When SnSi2O6 [C2] (+2.4% biaxial strain in the (100) plane) is calculated with SevenNet-l3i5 (machine-learned potential), the strain energy per atom is 3.098 meV per atom and the average in-plane stress (tensile positive) is 1.389 GPa.
When a freestanding sheet of NiClI (ε$_{biax}$ = +1% in plane) is calculated with DFT (PBEsol) (remark: doubtful), the ionization potential is 5.94 eV.